| crystal | symmetry | system | method | remark | result |
|---|---|---|---|---|---|
| In3GaAl2N6 | C2 | (100) surface, 9.9 Å film | MS0 | - | electron affinity 4.17 eV |
| WMo4S4Se6 | - | two-dimensional crystal | r2SCAN meta-GGA | doubtful | ionization potential 5.87 eV |
| WMoSi4C6 | P3m1 | neutral C vacancy (site 5 of 6), 48-atom cell | r²SCAN+SOC | - | density of states within about 0.4 eV of the Fermi level 0.310 states/eV per atom |
| Ti5WCo4 | P4/mmm | (110) surface, 8.5 Å film | HISS | - | calculated band gap 0.00 eV |